Simulation summary

| Formula | Case | Functional | Result |
|---|---|---|---|
| SnBrCl···BBr2Cl product complex formed by gas-phase ligand exchange between SnCl2 and BBr3 | calculated as a singlet | ωB97X-D3(BJ) | Sn-Cl bond length (bond that breaks during the reaction) 3.51 angstrom; MBO(Sn–Cl) for the bond broken during the reaction 0.04; B-Br bond length (bond that breaks during the reaction) 2.09 angstrom; MBO(B–Br) for the bond broken during the reaction 0.89; Sn–Br distance (bond formed in the reaction) 2.74 angstrom; Sn-Br Mayer bond order (bond formed by the reaction) 0.53 |
| gas-phase ligand exchange SnCl2 + CH3CH(CH3)OH → Sn(CH3CH(CH3)O)Cl + HCl | - | ωB97X-D3(BJ) | length of the first reactant's tin–chlorine bond undergoing reaction 2.35 angstrom; MBO(Sn–Cl) for the reacting bond in the first reactant 1.01; q_Hirshfeld(Sn) in the first reactant 0.49 e; H–O interatomic distance for the bond undergoing reaction in the second reactant 0.96 angstrom; Mayer bond order in reactant 2 of the H–O bond involved in the reaction 0.98 |
| the reactant complex of the gas-phase protolysis Sn(CH3O)3Cl + CH3OH → Sn(CH3O)4 + HCl | singlet | ωB97X-D3(BJ) | Sn-Cl bond length (bond that breaks during the reaction) 2.32 angstrom; MBO(Sn–Cl) for the bond broken during the reaction 0.94; H-O bond length (bond that breaks during the reaction) 0.97 angstrom; MBO(H–O) for the bond broken during the reaction 0.95; Sn–O distance (bond formed in the reaction) 2.32 angstrom; Sn-O Mayer bond order (bond formed by the reaction) 0.33 |
| reactant complex of the gas-phase protolysis SnCl2 + (CH3)3CNH2 → Sn((CH3)3CNH)Cl + HCl | calculated as a singlet | ωB97X-D3(BJ) | Sn-Cl bond length (bond that breaks during the reaction) 2.41 angstrom; MBO(Sn–Cl) for the bond broken during the reaction 0.85; H-N bond length (bond that breaks during the reaction) 1.02 angstrom; MBO(H–N) for the bond broken during the reaction 0.94; Sn–N distance (bond formed in the reaction) 2.33 angstrom; Sn-N Mayer bond order (bond formed by the reaction) 0.40 |
| gas-phase protonolysis TS for SnCl4 + H2O2 → Sn(OOH)Cl3 + HCl | singlet pathway | ωB97X-D3(BJ) | r_Sn–Cl (breaking bond) 2.76 angstrom; MBO(Sn–Cl) for the breaking bond 0.46; r_H–O (breaking bond) 1.33 angstrom; MBO(H–O) for the breaking bond 0.30; Sn···O separation in the nascent bond 2.06 angstrom; Mayer bond order of the incipient Sn···O bond 0.70 |